Computed values

crystal; space group; case; method; remark; result
the gas-phase ligand exchange Mo(CH2CHCH2)Cp(CO)2 + SiH2Cl2 → MoCpCl(CO)2 + SiH2ClCH2CHCH2; -; -; ωB97M-V//ωB97X-D3(BJ); not checked against measurements; "ΔH_rxn at 298 K 99.9 kJ mol⁻¹; reaction Gibbs energy ΔrG at 100 °C and 1 bar 83.7 kJ mol⁻¹; reaction Gibbs energy ΔrG at 200 °C and 1 bar 80.1 kJ mol⁻¹; reaction Gibbs energy ΔrG at 300 °C and 1 bar 76.7 kJ mol⁻¹; reaction Gibbs energy ΔrG at 400 °C and 1 bar 73.4 kJ mol⁻¹"
InGaZnO4 (amorphous, low density, 4.75 g/cm³); -; "In atom (with a share of the trapped electrons; neighbours O at 2.07, 2.30 and 2.31 Å; nearest metal In at 2.80 Å; 1.41 Å from the defect) at an O vacancy holding one H (charge -1; as H on metal; the missing O was bonded to 2 In and 1 Zn; nearest metals In at 1.4 Å, In at 2.4 Å, Zn at 2.6 Å, Ga at 3.1 Å and In at 3.7 Å)"; LAK ΔSCF on r2SCAN geometries; "not checked against measurements; a learned potential made the glass; metals trap two of the electrons, and in HSE06 such forms are almost never as stable as charge +1; without the cell's charged background, about 0.2 eV higher per unit of positive charge"; In 3d core-level binding energy shift relative to the In average in the defect-free film -0.40 eV
a-Si3N4 surface bearing 4.3 NH2 groups and 4.3 NH groups per nm²; -; "reaction N-H* + TiCl4 → N-TiCl3* + HCl at a full inhibitor layer of acetic acid (bound by AcOH + NH2* → C2H3O2* + NH3; 4.3 per nm²), cell footprint 1.16 nm²"; optB88-vdW//r2SCAN+rVV10; "not checked against measurements; its edge-sharing tetrahedra may be unusually reactive; one patch of a glass that a learned potential made; the slab has a lower form"; "saddle-point energy relative to the isolated reactants 0.26 eV; activation barrier from the adsorbed state 1.31 eV; energy change of reaction from isolated reactants to adsorbed products -0.15 eV; reaction energy from the separated reactants to the separated products 0.02 eV"
one F atom replacing one O atom in a-Ga2O3; -; at an O site with original Ga–O bond lengths of 1.81, 1.87 and 1.92 Å, EF at the CBM, referenced to ½F2 and ½O2; HSE06; "a learned potential made the glass; not checked against measurements; one site in one model; includes a lasting rearrangement of the glass"; energy required to form the defect in charge state -1 0.30 eV
clean RuAl(110) surface; -; "surface Ru atom (bonded to 6 Al and 4 Ru, and to 2 C of the adsorbate; 0.2 Å above the adsorbate-free surface's top heavy atom) beside intact adsorbed hexafluoroacetylacetone (enol), coverage 1.00 × 10¹⁴ cm⁻²"; r2SCAN ΔSCF on r2SCAN+rVV10 geometries; its lab check passed, but had no case like this; "ΔEB(Ru 3d5/2) relative to the substrate line 0.33 eV; initial-state Ru 3d5/2 chemical shift referenced to the substrate signal 0.26 eV; Ru 3d5/2 XPS shift due to final-state effects, measured from the substrate's own peak 0.07 eV"
a-In-Ga-O (cation ratio In:Ga = 2:1); -; "O atom (bonded to 3 In and 1 Ga; 3.11 Å from the defect) at an O vacancy holding two H (charge 0; as two H on metals; the missing O was bonded to 4 In; nearest metals In at 2.1 Å, In at 2.2 Å, In at 2.6 Å, In at 2.6 Å and In at 3.5 Å)"; HSE06 on r2SCAN geometries; "such values missed their lab check; a learned potential made the glass; the sign means little, as η is near 1"; NQCC C_Q for ¹⁷O -2.57 MHz
the reaction CH3C(O)NCH* + O* → CH3C(O)NC* + OH* on Ru(0001); -; -; optB88-vdW//rev-vdW-DF2; not checked against measurements; ΔrE for separately adsorbed species 0.44 eV
S substituting for Sc at the metastable form of the coincidence interface of Al3Sc(111) with N-terminated wurtzite AlN(000-1); -; A = 1.16 nm² per solute, coincidence lattice of 4:13 surface meshes, azimuthal rotation 13.9°, AlN strained by 3.2% and 3.2%; PBEsol; "not checked against measurements; an idealized interface, with no sites tried inside the AlN; the clean interface may be only metastable; the solute relaxes over 1 Å off that site"; energy change on moving the solute from a substitutional site in bulk Al3Sc to the most stable segregation site -3.13 eV
one Cu atom on free-standing monolayer 1H-MoSe2 with one Mo vacancy; -; at the transition state for passing through; r2SCAN+rVV10; the spin state depends on the k-mesh; "Hirshfeld atomic spin moment, Cu 0.36 Bohr magnetons; total spin moment of the cell 3 Bohr magnetons"
amorphous 10:1:1 indium-gallium-zinc oxide; -; "H atom (of a hydroxyl; nearest O at 0.985 and 1.75 Å; its O has In at 2.16 Å (which has 6 O), In at 2.16 Å (6 O), Zn at 2.39 Å (5 O)) at interstitial H (charge +1; as a hydroxyl; nearest metals Zn at 2.2 Å, In at 2.5 Å, In at 2.6 Å, In at 2.7 Å and In at 2.9 Å)"; HSE06 on r2SCAN geometries; "such values missed their lab check, which had only other elements; a learned potential made the glass"; "nuclear quadrupole coupling constant C_Q of ²H 0.229 MHz; quadrupolar asymmetry parameter ηQ 0.02"
silicon (111), monolayer chlorine-terminated (one Cl per top Si atom), after 0.9 Cl per nm² are replaced by fluorine; -; reaction Cl(surface) + 1/2 F2(g) → F(surface) + 1/2 Cl2(g), simulation cell with a 1.15 nm² cross-section parallel to the surface; RPBE//r2SCAN+rVV10; r2SCAN+rVV10 missed its lab check on metals; mean energy change of the reaction on going from zero to this coverage -2.13 eV
freestanding ZrO2 membrane with (001) faces and 6 cation layers, derived from the polar oIII polymorph (Pca2_1); -; c as polar axis, both surfaces Cl-substituted, each with 1 × (2 Cl for one O) per 27 Å², P+ and P− faces as cut; one-shot HSE06 on r2SCAN+rVV10 orbitals and geometries; "not checked against measurements; the film left that phase as it relaxed, and what it became depends on the search; the k-mesh can miss a band edge"; "ionization potential (IP) on the positive-polarization side 8.47 eV; ionization energy (IE) at the face with negative polarization charge 8.47 eV; electron affinity of the positive polar surface 4.10 eV; electron affinity E_vac − EC on the side with negative bound polarization charge 4.11 eV; calculated bandgap (counting any surface states) 4.37 eV"
AlSb; F-43m, cubic; tellurium-for-antimony substitution, charge +1, defect conc. 1E20 cm-3, w/o free-carrier scattering; HSE06 (partly with r2SCAN force constants) + T-matrix and Boltzmann transport; "the same calculation in r2SCAN missed its lab check on dopants that give free carriers; the defect's scattering is probably a little low"; phonon thermal conductivity at 300 K with defect-induced force-constant changes but no mass difference 58.9 W/mK
PtSi; Pnma, orthorhombic; random vacancies on the Si sublattice, 6.0 defects per 100 lattice sites, i.e. 12% of the Si sublattice; PBEsol; "the perfect host distorts too; a cell changed shape, which a film might not allow"; "density ρ 12.7 g/cm^3; volume dilatation referred to a perfect lattice of as many sites (uncertain by no less than 0.5 percentage points) -3.6 %"
(Zn, V) co-doped layered hexagonal AlN with 33.3% Zn and 16.7% V on the cation sites, layers held flat; -; relaxed lattice parameters and positions (zero stress), one Al24Zn16V8N48 SQS, no configurational averaging; HSE06 on r2SCAN+rVV10 geometries; not checked against measurements; energy relative to the wurtzite phase 191.1 meV per formula unit
Al(C2H5)2(dmap) adsorbed on Al-terminated θ-CuAl2(001); -; dmap: 1-dimethylamino-2-propoxide; rev-vdW-DF2; -; "ΔE_ZPE upon adsorption 0.01 eV; net Bader charge of the adsorbate -0.64 e; work function change upon adsorption at one adsorbate per 1.83 nm² -0.71 eV; highest adsorbate normal-mode frequency (harmonic approximation) 3066 cm⁻¹"
ordered Ga0.125Al0.875N; Cm, monoclinic; tungsten-for-gallium substitution, atomically ordered alloy; r²SCAN; the spin is unsure; "number of unpaired electrons in the +3 charge state 0.0; number of unpaired electrons in the +2 charge state 1; number of unpaired electrons in the +1 charge state 2; number of unpaired electrons in the -1 charge state 0.0; number of unpaired electrons in the -2 charge state 5; on-site magnetic moment of W in the +2 charge state, integrated over the PAW sphere 0.78 Bohr magnetons"
4H-SiC (P63mc) with P on 6.25% of the Si sites (3.0×10²¹ cm⁻³); -; periodic array of neutral dopants, site beside 4 C (quasi-cubic), at the undoped r2SCAN lattice, site symmetry 3m, no spin-orbit coupling; TASK on r2SCAN geometries; "the same calculation in HSE06 missed its lab check; another form is close in energy, and other methods may prefer it"; calculated dopant-induced band-gap change ΔEg between host-derived band edges -0.094 eV
single H atom inserted into amorphous Ti37Al27C36; -; one simulation cell, energetically preferred site, four Ti atoms at 1.92, 1.94, 1.98 and 2.42 Å, ZPE neglected; PBEsol on rescaled r2SCAN geometries; "not checked against measurements; a learned potential made the glass"; solution energy per atom at the energetically most favourable site, relative to H2(g) -0.57 eV
the gas-phase reaction MoO2Br2 + SiH3NHSiH3 → MoO2(N(SiH3)2)Br + HBr; -; "second reactant: a molecular model of an imide bridge; surface modeled: silicon nitride"; PBE0-D3(BJ)//ωB97X-D3(BJ); not checked against measurements; enthalpy of activation at 298 K (singlet pathway, from separated reactants) 54.8 kJ mol⁻¹
the reaction CC(O)O* → CO2* + C* on Cu(111); -; -; r2SCAN+rVV10//rev-vdW-DF2; not checked against measurements; ΔrE for separately adsorbed species 0.47 eV
aqueous equilibrium [TaO(OH)4(H2O)]⁻ + C2H5NO2 ⇌ [TaO(C2H4NO2)(OH)3]⁻ + 2 H2O; -; ligand, in any protonation state: glycinate; PBE0-D3(BJ)/SMD//B3LYP-D4 with no outer waters; not checked against measurements, and ωB97M-V/SMD's mean absolute error on binding constants is 8.1 log units; log_10 K (25 °C) 6.8
gas-phase reaction MoF4Cl → MoF3Cl + F; -; -; CCSD(T)//PBE0-D3(BJ); -; BDE_298 372.0 kJ mol⁻¹
CH3CH2CH2CH2* → CH3CH2CH2CH* + H* on Al/Ni-terminated NiAl(110); -; -; harmonic transition-state theory on optB88-vdW//rev-vdW-DF2; the same calculation in rev-vdW-DF2 missed its lab check on barriers; "200 °C forward rate constant, log10(k/s⁻¹) 5.3; 300 °C forward rate constant, log10(k/s⁻¹) 6.6; 400 °C forward rate constant, log10(k/s⁻¹) 7.6; log10 kb (s⁻¹ per site, unit coverages) at 300 °C 8.9"